With RPBE on r²SCAN+rVV10 geometries, we obtain for a short-circuited metal-insulator-metal stack (metal: Rh(111), insulator: wurtzite Al₀.₈₆B₀.₁₄N(0001)) (8 cation layers, ordered zigzag chains of the minority cation, mismatch taken up by straining the fcc Rh, abrupt interfaces, no domain walls) (remark: not checked against measurements) an out-of-plane electric field in the film (negative when opposite to the polarization) of -4.8 MV/cm. With r²SCAN+rVV10, we obtain for a shorted capacitor of polar (Pca21) Hf0.5Zr0.5O2 (111) between Pt(111) electrodes (6 cation planes thick, ordered alloy, fcc Pt strained to fit the film, abrupt single-domain model, polarization counted from cubic fluorite, with Ta in place of all the outermost cations and 1/2 O added for each outermost cation at its top interface, polarized away from the top interface) (remark: not checked against measurements; an electrode reconstructed) an out-of-plane electric field in the film (negative when opposite to the polarization) of 3.9 MV/cm. With r²SCAN+rVV10, we obtain for a short-circuited metal-insulator-metal stack (metal: Mo(110), insulator: wurtzite Al₀.₆₇Sc₀.₃₃N(0001)) (8 cation planes thick, ordered alloy with zigzag chains of the rarer cation, bcc Mo strained to fit the film, abrupt single-domain model, with Pt in place of the metal of the electrode's first plane at its top interface, polarized toward the top interface) (remark: not checked against measurements; an electrode reconstructed) an out-of-plane electric field in the film (negative when opposite to the polarization) of 3.3 MV/cm. With RPBE on r²SCAN+rVV10 geometries, we obtain for a shorted capacitor of polar (Pca21) Hf0.5Zr0.5O2 (111) between Ru(0001) electrodes (6 cation planes thick, ordered alloy, hcp Ru strained to fit the film, abrupt single-domain model, polarization counted from cubic fluorite, with Mg in place of all the outermost cations and 1 O removed for each outermost cation at its top interface, polarized away from the top interface) (remark: not checked against measurements) an out-of-plane electric field in the film (negative when opposite to the polarization) of -6.2 MV/cm.